Calculated properties

formula & symmetry & case & functional & result \\
\hline
ZnAu3GaSe4 & P2 & - & r2SCAN+rVV10 & crystal density 7.98 g/cc; signed distance to the hull of all other phases (positive above) 159 meV atom⁻¹; cohesive energy (E_coh) 3.25 eV per atom \\
LaAgRuO4 & #26 & non-spin-polarized & r²SCAN & ΔEf -1.85 eV per atom \\